Computed values

HSE06 gives an O vacancy with added 2 F near the interface of amorphous SiO2 on amorphous InGaZnO4 (model 2) (3.2 Å into the amorphous InGaZnO4 from interface 1) (remark: one site in one model; includes a wider rearrangement of the stack; not checked against measurements) a binding energy (positive if bound) relative to 2 separate atoms of interstitial F 7.0 Å into the amorphous InGaZnO4 (Fermi level at the CBM of amorphous InGaZnO4) of 2.75 eV.